DFT results

Crystal; System; Method; Remark; Hf 4f XPS binding energy difference (solid vs. Fermi level minus gas-phase HfF4 vs. vacuum level) [eV]
(010)-oriented monoclinic HfO2 between (110)-oriented molybdenum electrodes with an additional 5.6 oxygen atoms per square nanometre; "Hf atom (bonded to 6 O at 2.03 to 2.29 Å; 2.2 Å from the defect's centre; 3.2 Å into the monoclinic HfO2(010) from the electrode's outer plane) at an O vacancy (4.3 Å into the monoclinic HfO2(010) from the electrode's outer plane) in a stack"; PBEsol ΔSCF on r²SCAN geometries; "atoms' shifts narrowly missed their lab check; one small model of the interface; a lower structure may be missing; the oxide's binding energies are probably too high"; -8.87
(010)-oriented monoclinic HfO2 between (110)-oriented tungsten electrodes with an additional 5.6 oxygen atoms per square nanometre; "Hf atom (bonded to 6 O at 2.02 to 2.34 Å and 1 C at 2.23 Å; bonded to the added C; 3.1 Å into the monoclinic HfO2(010) from the electrode's outer plane) at C on O's site (1.5 Å outside the electrode's outer plane) in a stack"; PBEsol ΔSCF on r²SCAN geometries; "atoms' shifts narrowly missed their lab check; one small model of the interface; a final state screened by an electron from the metal, up to 1 eV under the poorly screened one; the oxide's binding energies are probably too high"; -8.84